Simulation summary

Crystal & Symmetry & System & Theory & Remark & Formation energy [eV] & lab value \\
\hline
TiZr2HfO8 & P-42m & neutral vacancy on the Zr sublattice, relative to the pure elements, supercell of 24 atoms & SevenNet-0 (machine-learned potential) & - & 15.56 & - \\
Cd5S4Se & R3m & neutral S interstitial, 30-atom cell, from the pure elements & AM05 & doubtful: it includes the strain energy of another functional's geometry & 1.51 & - \\
Nb3TaC3 & R3m & neutral vacancy on the C sublattice (site 1 of 3), +1.5% biaxial strain in the (0001) plane of the ordered structure, 28-atom supercell, referenced to the pure elements & PET-OMat-S (machine-learned potential) & - & 1.52 & - \\
W2Mo & P-3m1 & neutral Mo-on-W antisite, 27-atom cell, Mo-rich & PET-OMAD-S (machine-learned potential) & - & -0.01 & - \\
NiO & R-3m & neutral F at an interstitial site, 28-atom simulation cell, O-rich chemical potentials & RPBE & doubtful: it includes the strain energy of another functional's geometry & 3.22 & - \\
TiNbTaN3 & P3 & neutral Ta on the Ti site, relative to the pure elements, supercell of 36 atoms & RPBE & doubtful: it includes the strain energy of another functional's geometry & 0.52 & - \\
Ge4N4OS & Cm & neutral vacancy on the N sublattice (site 2 of 2), relative to the pure elements, supercell of 30 atoms & PBE+D3(BJ) & doubtful: it includes the strain energy of another functional's geometry & 2.49 & - \\
LiSbTe2 & R-3m & neutral vacancy on the Li sublattice, -1% biaxial strain in the (0001) plane of the ordered structure, 28-atom supercell, referenced to the pure elements & GGA-PBE & - & 1.61 & - \\
Hf4CN3 & Pm-3m & neutral vacancy on the Hf sublattice (next to 6 N), relative to the pure elements, supercell of 32 atoms & vdW-DF & doubtful: it includes the strain energy of another functional's geometry & 1.70 & - \\
SnSi3C4 & P-43m & neutral Si on the C site, relative to the pure elements, supercell of 32 atoms & SCAN & doubtful: it includes the strain energy of another functional's geometry & 3.21 & - \\
Cu & - & neutral monovacancy, relative to the pure elements, supercell of 27 atoms & GFN1-xTB (tight binding) & - & 0.17 & Cu (Fm-3m): vacancy formation energy = 1.17 eV (formation entropy assumed 1.5k, dilatometry and X-ray diffraction) \\
Zr3HfO8 & I-42m & neutral Hf on the Zr site (site 2 of 2), relative to the pure elements, supercell of 24 atoms & SevenNet-l3i5 (machine-learned potential) & - & -0.57 & - \\
Al2Ga4As5N & Pm & neutral vacancy on the Al sublattice (next to 1 N), relative to the pure elements, supercell of 24 atoms & PET-OMat-S (machine-learned potential) & - & 3.20 & - \\
PdCo3Si4 & R3 & neutral Pd on the Si site (next to 6 Co, 1 Pd and 6 Si), relative to the pure elements, supercell of 32 atoms & GGA-PBEsol & - & 0.67 & - \\
AlInPSb & R3m & neutral vacancy on the Al sublattice, relative to the pure elements, supercell of 28 atoms & PET-OMat-S+D3(BJ) (machine-learned potential) & - & 2.54 & - \\
Ga4As3N & P-43m & neutral As on the Ga site, relative to the pure elements, supercell of 32 atoms & PET-OMAD-S (machine-learned potential) & - & 1.23 & - \\